P63/mmc Lu(0001) on Fm-3m Rb2O(111); r2SCAN+rVV10 with HSE06 band edges (remark: this method failed a lab check: a barrier's change between two metals on one substrate); electron barrier 2.02 eV; hole barrier 0.722 eV
PdSb$_{2}$(100) (Pa$\bar{3}$) on a LaOF(001) (P4/nmm) substrate; r2SCAN+rVV10 with HSE06 band edges (remark: this method failed a lab check: a barrier's change between two metals on one substrate); electron barrier 3.62 eV; hole barrier 2.78 eV
film of HfGe on Si(001); r2SCAN with HSE06 band edges; electron barrier 0.341 eV; hole barrier 0.778 eV
Pt$_{2}$Si(101) (I4/mmm) on an AlNbO$_{4}$(20$\bar{1}$) (C2/m) substrate, fit 3; r2SCAN+rVV10 with HSE06 band edges (remark: this method failed a lab check: a barrier's change between two metals on one substrate); electron barrier 2.60 eV; hole barrier 2.52 eV
P6/mmm YSi2(11-20) on P63/mmc InSe(0001); r2SCAN+rVV10 with HSE06 band edges (remark: this method failed a lab check: a barrier's change between two metals on one substrate); electron barrier -0.451 eV; hole barrier 1.57 eV
NbGe$_{2}$(10$\bar{1}$1) (P6$_{2}$22) on a TlI(010) (Cmcm) substrate; r2SCAN+rVV10 with HSE06 band edges (remark: this method failed a lab check: a barrier's change between two metals on one substrate); electron barrier 0.948 eV; hole barrier 1.30 eV
Mo$_{3}$Si(110) (Pm$\bar{3}$n) on an AlAs(110) (F$\bar{4}$3m) substrate; r2SCAN+rVV10 with HSE06 band edges (remark: this method failed a lab check: a barrier's change between two metals on one substrate); electron barrier 0.828 eV; hole barrier 1.15 eV
TiSi$_{2}$(010) (Cmcm) on a Ca$_{4}$Bi$_{2}$O(001) (I4/mmm) substrate; r2SCAN+rVV10 with HSE06 band edges (remark: this method failed a lab check: a barrier's change between two metals on one substrate); electron barrier 0.486 eV; hole barrier 0.437 eV
1L TiS$_{3}$ on a Pt(100) electrode; r2SCAN+rVV10 with HSE06 band edges (remark: the sheet didn't stay whole; this method failed a lab check: a barrier's change between two contacts, against spectra); electron barrier 0.128 eV; hole barrier 0.988 eV
TiN(100) (Fm$\bar{3}$m) on a Ba$_{2}$PbO$_{4}$(001) (I4/mmm) substrate; r2SCAN+rVV10 with HSE06 band edges (remark: this method failed a lab check: a barrier's change between two metals on one substrate); electron barrier -0.275 eV; hole barrier 2.68 eV
Al(111) (Fm$\bar{3}$m) on a BiTaO$_{4}$(100) (Pnna) substrate, fit 2; r2SCAN+rVV10 with HSE06 band edges (remark: this method failed a lab check: a barrier's change between two metals on one substrate); electron barrier 1.16 eV; hole barrier 3.06 eV
film of ZrSi$_{2}$ on AlGaAs$_{2}$(001); r2SCAN with HSE06 band edges (remark: this method failed a lab check: a barrier's change between two contacts on one III–V crystal; this method failed a lab check: a barrier's change between two nitrides or other such compounds on Si or Ge); electron barrier 0.796 eV; hole barrier 0.943 eV